Calculations on a surface Mo atom (bonded to H and 10 Mo, and to Si of the adsorbate; level with the adsorbate-free surface's top heavy atom; one of 4 alike) beside intact adsorbed Si2H6 on Mo(110) (clean surface) (θ = 0.89 nm⁻²) with RPBE ΔSCF on r2SCAN+rVV10 geometries (remark: its lab check passed, but had no case like this; partly dissociated, with a bond stretched by over 18%; at best metastable, as a reacted form is lower) yield a Mo 3d5/2 BE (vs. EF, one-point calibration to experiment) of 227.63 eV and a ΔEB(Mo 3d5/2) relative to the substrate line of -0.27 eV.